{"compound": "Mg1 O3 Zn2", "space_group": "C2/m, #12", "system": "+1.6% axial strain along [100] at fixed cross-section", "method": "PBEsol", "average electron effective mass [m_0]": 0.23}